Calculated properties

Task: estimate the r2SCAN result for monoclinic Ag<sub>4</sub>Cu<sub>2</sub>Ni<sub>3</sub> [Cm, monoclinic].
Answer: atomic volume 13.7 Å3/atom